{"formula": "pyrochlore La₂O₇Ti₂", "xc": "r²SCAN", "bulk modulus [GPa]": 189}
{"formula": "Y8Si11", "sg": "Imm2", "xc": "r²SCAN", "volume [Å³/atom]": 20.5}